First-principles data

MACE-MPA-0 (machine-learned potential) predicts that RuCu₈Al₃ (P3m1) has a ΔH_f of -0.17 eV/atom.
HSE predicts that Zr₃Pt₂PdZn₃ (P6̄2m) (remark: doubtful: it includes the strain energy of another functional's geometry) has a ΔH_f of -0.87 eV/atom.
r²SCAN+SOC predicts that Nb₄SnC₂S (P6̄m2) (remark: doubtful: it includes the strain energy of another functional's geometry) has a ΔH_f of -0.76 eV/atom.
HSE predicts that LuAlH₄F₂ (I4/mmm) has a ΔH_f of -1.43 eV/atom.